Computed values

Crystal  Symmetry  System  Theory  Result
SnSi7  P-43m  P substituting for Si (next to 4 Si), 1 in 28  DFT (PBEsol)  calculated E_LUMO − E_HOMO 0.000 eV
Al₂SeS  P6̄m2  Pb_{Al} (next to 1 Al and 3 S), on 1 of 16 sublattice sites  HSE06 hybrid DFT  calculated E_LUMO − E_HOMO 0.000 eV
Ga4TeSe2S  P3m1  Br substituting for Te, 1 in 4  DFT-LDA  calculated E_LUMO − E_HOMO 0.000 eV
In3GaAs4  R3m  Sb substituting for As (site 4 of 4), 1 in 16  DFT (PBEsol)  calculated E_LUMO − E_HOMO 0.000 eV
K₂Hg₂BiSb  P6̄m2  neutral Bi_{Sb}, 24-atom host supercell  revPBE  calculated E_LUMO − E_HOMO 0.000 eV
Ge₃Si₅  P3m1  Al_{Ge} (site 3 of 3), on 1 of 12 sublattice sites  DFT (PBEsol)  calculated E_LUMO − E_HOMO 0.000 eV
2H-molybdenum(IV) telluride  -  In_{Mo}, 25% In doping  LDA (VWN)  calculated E_LUMO − E_HOMO 0.000 eV
BiTe  P-3m1  Sb substituting for Bi (site 3 of 3), 1 in 18  DFT-LDA  calculated E_LUMO − E_HOMO 0.072 eV
elemental silicon-XII  -  neutral Hᵢ, 32-atom host supercell  HSE03  calculated E_LUMO − E_HOMO 0.000 eV
galena (PbS)  Fm-3m  neutral S-on-Pb antisite, 32-atom cell  HSE06 hybrid DFT  calculated E_LUMO − E_HOMO 0.082 eV; maximum local spin moment 0.475 Bohr magnetons
Hg₆Se₅Te  P3m1  neutral V_{Hg} (site 5 of 6), 36-atom host supercell  DFT-LDA  calculated E_LUMO − E_HOMO 0.000 eV
BiSb₃Se₃Te₃  Cm  neutral V_{Te} (site 3 of 3), 30-atom host supercell  r²SCAN+D4  calculated E_LUMO − E_HOMO 0.227 eV